DFT results

Formula & Symmetry & Functional & Calculated band gap [eV] \\
\hline
cubic Ca2AlNbO6 & Fm-3m, no. 225 & HSE06 & 4.60 \\